Calculated properties

With r²SCAN, we obtain for Te-site P (P_{Te}) (site 2 of 2) in Cu2CdSnSeTe3 (space group Cm) (doped with 16.7% phosphorus) an a of 8.517 angstrom, a b lattice parameter of 8.605 angstrom, a c-axis lattice parameter of 7.327 angstrom, an average distance from the impurity site to the 4 nearest atoms of 2.376 angstrom and a per-atom volume change ΔV/V_0 of -4.538 %. Calculations on Mn-site Zn (Zn_{Mn}) (next to 2 Ir and 10 Mn) in Mn5Ir (space group P-62m) (substituted fraction x = 1/30) with r²SCAN yield an a of 4.384 angstrom, a c-axis lattice parameter of 4.013 angstrom, an average distance from the impurity site to the 12 nearest atoms of 2.561 angstrom and a per-atom volume change ΔV/V_0 of 0.689 %.